Within r2SCAN+rVV10, a ferroelectric o-phase (Pca21) HfO2 (001) layer between two grounded Cu (111) contacts (8 cation planes thick, fcc Cu strained to fit the film, abrupt single-domain model, polarization counted from cubic fluorite, at the interface that the polarization points toward) (remark: not checked against measurements; the electrode is strained by up to 5.3%) is found to have an areal number density of film O to electrode Cu contacts of 5.1 per nm², a d_min(O_film–Cu_electrode) of 2.13 Å, an average O(film)–Cu(electrode) contact distance of 2.21 Å, an areal number density of film Hf to electrode Cu contacts of 34.4 per nm², a d_min(Hf_film–Cu_electrode) of 2.76 Å and an average Hf(film)–Cu(electrode) contact distance of 3.17 Å.